Computed values

When Ti4ZrS5Se5 in P3m1 is calculated with DFT-HSE06, the electronic density of states near the Fermi level (within about 0.4 eV) is 0.149 states/eV per atom.
When hexagonal Al1 B8 Nb2 Ta1 in P6/mmm, #191 is calculated with MS2, the electronic density of states near the Fermi level (within about 0.4 eV) is 0.242 states/eV per atom.
We ran DFT-PBEsol on FeCN2 in P-6m2 and found that its electronic density of states near the Fermi level (within about 0.4 eV) is 0.484 states/eV per atom and its maximum local spin moment is 3.213 μ_B.
When cubic Ga3 N4 Zn1 in P4̄3m, #215 is calculated with BEEF-vdW, the electronic density of states near the Fermi level (within about 0.4 eV) is 0.483 states/eV per atom, the highest Γ-point phonon frequency of the simulation cell is 627.4 cm^-1 and the enthalpy of mixing ΔH_mix from the F4̄3m end members ZnN and GaN is 15.07 meV atom⁻¹.
We ran HSEsol+SOC on orthorhombic Al1 Bi3 Ga3 P1 in Pmm2, #25 and found that its electronic density of states near the Fermi level (within about 0.4 eV) is 0.052 states/eV per atom.
When EuNi2Si2 in I4/mmm is calculated with LDA+U, the electronic density of states near the Fermi level (within about 0.4 eV) is 0.726 states/eV per atom and the maximum local spin moment is 6.656 μ_B.
We ran v2-sregTM on tetragonal In1 La2 N1 Sr1 in P4/mmm, #123 and found that its electronic density of states near the Fermi level (within about 0.4 eV) is 0.604 states/eV per atom.
We ran SCAN on orthorhombic Ge1 Pt2 Si1 in Pmn2₁, #31 and found that its electronic density of states near the Fermi level (within about 0.4 eV) is 0.235 states/eV per atom.
We ran MS2 on hexagonal close-packed aluminum and found that its electronic density of states near the Fermi level (within about 0.4 eV) is 0.403 states/eV per atom.
When hexagonal N4 Ta3 W1 in P6̄m2, #187 is calculated with DFT-HSE06, the electronic density of states near the Fermi level (within about 0.4 eV) is 0.266 states/eV per atom, the G_Hill is 238.1 GPa, the VRH Young's modulus is 592.1 GPa, the elastic constant C11 is 690.0 GPa, the elastic constant C12 is 236.3 GPa and the elastic constant C13 is 186.8 GPa.
We ran WC on Pt8Ag in I4/mmm and found that its electronic density of states near the Fermi level (within about 0.4 eV) is 1.429 states/eV per atom.
We ran DFT-HSE06 on trigonal C3 Mo1 N3 Ti5 in P3m1, #156 and found that its electronic density of states near the Fermi level (within about 0.4 eV) is 0.262 states/eV per atom.
We ran optPBE-vdW on tetragonal Ga1 In3 Sc4 Sr4 in I4mm, #107 ([110] axis strained uniaxially by -1%) and found that its electronic density of states near the Fermi level (within about 0.4 eV) is 0.825 states/eV per atom, its strain-induced change in total energy is 0.600 meV atom⁻¹ and its tension-positive uniaxial stress is -0.375 GPa.
When orthorhombic cupric oxide in Pnma, #62 is calculated with r²SCAN+D3(BJ)+SOC, the electronic density of states near the Fermi level (within about 0.4 eV) is 0.562 states/eV per atom.
We ran DFT-HSE06 on YLu3Al4 in Im-3m and found that its electronic density of states near the Fermi level (within about 0.4 eV) is 0.355 states/eV per atom, its G_Hill is 43.68 GPa, its VRH Young's modulus is 108.2 GPa, its highest Γ-point phonon frequency of the simulation cell is 284.4 cm^-1, its enthalpy of mixing ΔH_mix from the Pm3̄m end members YAl and LuAl is 2.812 meV atom⁻¹ and its Poisson's ratio ν_H in the Hill approximation is 0.239.
We ran DFT-r2SCAN on RhCu3Ag in Cm and found that its electronic density of states near the Fermi level (within about 0.4 eV) is 0.571 states/eV per atom, its highest Γ-point phonon frequency of the simulation cell is 217.6 cm^-1 and its enthalpy of mixing ΔH_mix from the I4/m end members RhCu₄ and RhAg₄ is 65.32 meV atom⁻¹.